Simulation summary

Calculations on zincblende AlAs (start: r²SCAN, carriers: holes) with G0W0@r²SCAN, with spin-orbit coupling where it matters, averaged at 300 K, over all directions yield an average hole effective mass (G0W0) of 0.58 mₑ.
Calculations on CuAu-ordered InGaP2 (P-4m2) (start: r²SCAN, carriers: holes) with G0W0@r²SCAN, with spin-orbit coupling where it matters, averaged at 300 K, over all directions yield an average hole effective mass (G0W0) of 0.46 mₑ.